DFT results

With MACE-MPA-0 (machine-learned potential), we obtain for MgZnO2 (R-3m) (-1% uniaxial strain along [0001]) an energy relative to the unstrained cell of 0.807 meV/atom and a uniaxial stress, positive in tension of -2.595 GPa. Calculations on Mn6AuGaC2 (P4/mmm) (+1% biaxial strain in the (100) plane, other dimensions held) with SevenNet-l3i5 (machine-learned potential) yield an energy relative to the unstrained cell of 2.877 meV/atom and a mean in-plane stress, positive in tension of 3.753 GPa. With MACE-MPA-0 (machine-learned potential), we obtain for Ba3RhNbO7 (barium rhodium niobium oxide) (I4mm) (under biaxial strain of +1.2% in the (100) plane) an energy relative to the unstrained cell of 2.729 meV/atom and a mean in-plane stress, positive in tension of 2.273 GPa. Calculations on MoN (molybdenum nitride) (P63/mmc) (under biaxial strain of -0.8% in the (0001) plane) with PET-OMat-S (machine-learned potential) yield an energy relative to the unstrained cell of 2.773 meV/atom and a mean in-plane stress, positive in tension of -5.551 GPa. With MACE-MPA-0 (machine-learned potential), we obtain for AuTe2I (Pmma) (+3% biaxial strain in the (010) plane) an energy relative to the unstrained cell of 4.928 meV/atom and a mean in-plane stress, positive in tension of 0.729 GPa. Calculations on GeSi3 (P3m1) (+1.2% biaxial strain in the (0001) plane) with PET-OMat-S (machine-learned potential) yield an energy relative to the unstrained cell of 3.511 meV/atom and a mean in-plane stress, positive in tension of 2.193 GPa. Calculations on FeIrMn2 (Fm-3m) (-0.5% uniaxial strain along [001]) with SevenNet-l3i5 (machine-learned potential) yield an energy relative to the unstrained cell of 0.184 meV/atom and a uniaxial stress, positive in tension of -0.845 GPa. With CHGNet 0.3.0 (machine-learned potential), we obtain for ZrTi3N4 (zirconium titanium nitride) (Cmmm) (uniaxially strained by +3% along [100], zero transverse strain) an energy relative to the unstrained cell of 8.709 meV/atom and a uniaxial stress, positive in tension of 9.065 GPa.